Computed values

According to r2SCAN meta-GGA, BaSr₂Ti₃O₉ (P4/mmm) (+0.8% isotropic strain within the (001) plane) has an average volume per atom of 12.4 A^3/atom.
According to DFT-LDA, BaSrHf2O6 (P4/nbm) (remark: doubtful: it includes the strain energy of another functional's geometry) has a ΔH_f of -3.69 eV atom⁻¹.
At the DFT (PBEsol) level, In₃AlGa₂P₆ (P31m) (-1% isotropic strain within the (0001) plane) shows an average volume per atom of 22.4 A^3/atom.
According to PBE+U, LaCo2Bi2O7 (Cmc21) has a net spin moment of 0.42 μB per atom.
According to MACE-MPA-0 (machine-learned potential), NiAg₁₁Sn₃Sb (Pm) (remark: without LO-TO splitting) has a maximum zone-center phonon frequency (no LO-TO splitting) of 140 cm⁻¹.
According to HSEsol, Li₂TiSiO₅ (lithium titanium silicate) (P4/nmm) (+1.5% isotropic strain within the (001) plane) has a computed minimum direct band gap of 5.425 eV.
According to DFT (PBEsol), InGaAlN3 (P3m1) (remark: doubtful) has a static relative permittivity of 11.2.
According to AM05, CuMnO₂ (P-1) (under 4.5 GPa pressure) has an electron effective mass of 0.82 m_0.